First-principles data

According to MS1, LiLuNiGe (space group F-43m) has a directionally averaged hole effective mass (harmonic mean) of 0.282 m_e. According to r²SCAN+D3(BJ)-ATM+SOC, Xe (space group P6₃/mmc, hexagonal) (at 4.5 gigapascals) has a directionally averaged hole effective mass (harmonic mean) of 0.777 m_e. According to HISS, C₆H₄F₈N₂O₆ (space group P1̄, triclinic) (+1.6% equibiaxial strain in (100)) (remark: doubtful) has a directionally averaged hole effective mass (harmonic mean) of 7.580 m_e. According to r2SCAN, Mo₂WSe₆ (space group P6̄m2, hexagonal) (+3% equibiaxial strain in (0001)) has a directionally averaged hole effective mass (harmonic mean) of 0.901 m_e. At the PBEsol level, Y₂SrF₈ (space group P4/mmm, tetragonal) (remark: doubtful) shows a directionally averaged hole effective mass (harmonic mean) of 2.678 m_e. At the revTPSS level, AlB2N3 (space group C2/m) (at 1 GPa) (remark: doubtful) shows a directionally averaged hole effective mass (harmonic mean) of 1.010 m_e. According to LDA, C₃₂H₃₀O₈S₂ (space group P1̄, triclinic) has a directionally averaged hole effective mass (harmonic mean) of 4.922 m_e. According to PBEsol, TaLiSe₃ (space group R3c, rhombohedral) has a directionally averaged hole effective mass (harmonic mean) of 0.322 m_e, an isotropic shear modulus μ (Hill approximation) of 21.16 GPa, a Young's modulus (Voigt–Reuss–Hill average) of 55.93 GPa, a c11 of 84.77 GPa and a c12 of 28.42 GPa. At the LAK level, Al₄InAs₄Sb (space group I4̄m2, tetragonal) shows a directionally averaged hole effective mass (harmonic mean) of 0.254 m_e. At the r2SCAN level, Ba2AlO3Br (space group P4/nmm) shows a directionally averaged hole effective mass (harmonic mean) of 1.544 m_e, an isotropic shear modulus μ (Hill approximation) of 28.88 GPa, a Young's modulus (Voigt–Reuss–Hill average) of 69.86 GPa, a c11 of 112.6 GPa and a c12 of 72.18 GPa. According to r²SCAN+rVV10, In₂Pb₃O₆ (space group I4/mmm, tetragonal) has a directionally averaged hole effective mass (harmonic mean) of 1.353 m_e and a median of the optical transition energies of 5.159 eV. According to vdW-DF, ReNbSe₄ (space group Pm, monoclinic) has a directionally averaged hole effective mass (harmonic mean) of 1.170 m_e. According to r2SCAN, Al₄CO₄ (space group Cmc2₁, orthorhombic) (+1% equibiaxial strain in (001)) (remark: doubtful) has a directionally averaged hole effective mass (harmonic mean) of 5.494 m_e. At the LDA+SOC level, Rb2PdH6 (space group Fm-3m) (+1% biaxial strain in the (001) plane, other dimensions held) (remark: doubtful) shows a directionally averaged hole effective mass (harmonic mean) of 1.995 m_e. According to PBEsol, CdLi₂Te₂ (space group P2₁/m, monoclinic) has a directionally averaged hole effective mass (harmonic mean) of 0.351 m_e. At the r2SCAN level, Sn₆SSe₃Te₂ (space group P3m1, trigonal) (remark: doubtful: the gap is so narrow that the bands may be inverted) shows a directionally averaged hole effective mass (harmonic mean) of 0.252 m_e. At the r2SCAN level, RbY2TlSe4 (space group P-6m2) (+2% biaxial strain in the (11-20) plane) shows a directionally averaged hole effective mass (harmonic mean) of 0.687 m_e, a strain-induced change in total energy of 5.797 meV per atom and a ⟨σ∥⟩ (tension positive) of 1.556 GPa. At the r²SCAN+rVV10 level, PbSnLa₄O₁₀ (space group P2/m, monoclinic) (uniaxial [010] strain of +3%) shows a directionally averaged hole effective mass (harmonic mean) of 1.876 m_e, a strain-induced change in total energy of 8.539 meV per atom and an axial stress under uniaxial loading (tensile positive) of 6.600 GPa. At the r2SCAN level, AlScY₂O₆ (space group C2/m, monoclinic) shows a directionally averaged hole effective mass (harmonic mean) of 1.084 m_e. At the r2SCAN level, high-pressure clinoenstatite (MgSiO3) (space group C2/c) (+3.6% shear strain between [001] and [010]) (remark: doubtful) shows a directionally averaged hole effective mass (harmonic mean) of 2.636 m_e. According to r2SCAN, Zn₄HgSeTe₄ (space group Cm, monoclinic) (at 3 gigapascals) has a directionally averaged hole effective mass (harmonic mean) of 0.393 m_e. At the LDA level, C₅H₁₀N₂Se₂ (space group C2/c, monoclinic) shows a directionally averaged hole effective mass (harmonic mean) of 2.403 m_e. According to rev-vdW-DF2, Ga₄Te₂SeS (space group Pm, monoclinic) (uniaxial [010] strain of -1%) (remark: doubtful: the gap is so narrow that the bands may be inverted) has a directionally averaged hole effective mass (harmonic mean) of 0.177 m_e. At the r2SCAN level, Cs3VTe4 (space group I-43m) shows a directionally averaged hole effective mass (harmonic mean) of 1.087 m_e, a c11 of 25.17 GPa, a c12 of 3.49 GPa and a c44 of -3.45 GPa. According to r2SCAN, SbNi₂GaO₆ (space group R3, rhombohedral) (remark: doubtful) has a directionally averaged hole effective mass (harmonic mean) of 4.069 m_e. According to r²SCAN+D3(BJ), C16H10ZnN4O2 (space group P-1) (remark: doubtful: it relaxed to a cell whose proportions differ from the given one's by over 8%) has a directionally averaged hole effective mass (harmonic mean) of 2.292 m_e, an isotropic shear modulus μ (Hill approximation) of 7.21 GPa, a Young's modulus (Voigt–Reuss–Hill average) of 18.88 GPa and a Voigt-Reuss-Hill Poisson ratio ν_VRH of 0.310. At the HSE06 level, VKCl₆ (space group F4̄3m, cubic) (uniaxial [111] strain of -2%) (remark: doubtful) shows a directionally averaged hole effective mass (harmonic mean) of 1.845 m_e. At the revTPSS level, SrNiSO6 (space group P312) shows a directionally averaged hole effective mass (harmonic mean) of 2.514 m_e. According to rSCAN, LiBSe₂ (space group I4̄2d, tetragonal) (uniaxial [001] strain of -0.5%) has a directionally averaged hole effective mass (harmonic mean) of 0.387 m_e, a median of the optical transition energies of 6.350 eV, a strain-induced change in total energy of 0.053 meV per atom and an axial stress under uniaxial loading (tensile positive) of -0.179 GPa. According to r2SCAN, TaAl₂LiO₆ (space group R3̄, rhombohedral) has a directionally averaged hole effective mass (harmonic mean) of 1.874 m_e. According to r2SCAN, GaSc₃Y₄O₁₂ (space group P1̄, triclinic) has a directionally averaged hole effective mass (harmonic mean) of 1.085 m_e. At the r²SCAN+rVV10 level, C2H8MgN2O4S2 (space group P21/c) (at 8 GPa) (remark: doubtful) shows a directionally averaged hole effective mass (harmonic mean) of 3.634 m_e.